At the MACE-MPA-0 (machine-learned potential) level, tetragonal BaCuSn3 (I4mm) shows a shear modulus (Hill average) of 16.54 GPa, a Young's modulus (Hill average) of 44.46 GPa, an elastic constant C11 of 60.31 GPa, an elastic constant C12 of 40.91 GPa, an elastic constant C13 of 38.95 GPa and an elastic constant C33 of 69.24 GPa.
At the HSE06 hybrid DFT level, a neutral Y vacancy defect (Vac(Y)) (site 2 of 2) in orthorhombic MgY3Pd2CuAl2 (Amm2) (periodic cell with 36 atoms) shows a density of states within about 0.4 eV of the Fermi level of 0.507 states/eV per atom.
According to r2SCAN meta-GGA, an Al-on-Mg substitution (Al(Mg)) (next to 3 In, 3 Ir, 4 Mg and 1 Ni) in hexagonal Mg4IrNiIn2 (P-6m2) (x_Al = 6.25%) has a density of states within about 0.4 eV of the Fermi level of 0.432 states/eV per atom.
According to PET-OMAD-S (machine-learned potential), In5N2P2Sb (I-4m2) has a formation energy of 0.07 eV per atom.
At the PBE0-1/3 level, SnPb3Se4 (C2/m) shows a theoretical band gap of 1.25 eV.
According to vdW-DF-cx, an As-on-Cr substitution (As(Cr)) in cubic trichromium silicide (Pm-3n) (1 in every 24 substituted) has a density of states within about 0.4 eV of the Fermi level of 0.743 states/eV per atom.
According to HSE06+D3(BJ), a neutral Bi antisite on the Ga site (Bi(Ga)) in rhombohedral BiGaSnTe (R3m) (periodic cell with 28 atoms) has a density of states within about 0.4 eV of the Fermi level of 0.035 states/eV per atom.
According to PET-OMat-S (machine-learned potential), orthorhombic Al4InP2Sb3 (Imm2) has a formation energy of -0.25 eV per atom.